First-principles data

HSE06 hybrid DFT run on HfTi₂GeC₄ (P3m1), using the HfTi₂SiC₄ cell parameters finished: computed band gap = 1.4 eV
r2SCAN meta-GGA run on ScTiRu (P6̄2m) finished: computed band gap = 0.0 eV
HSE06 hybrid DFT run on NbSi₄GeC₄ (Cm) finished: computed band gap = 0.0 eV
DFT-LDA run on TiMo2TaSi4 (Pmm2), +1.5% uniaxial strain along [010] finished: computed band gap = 0.0 eV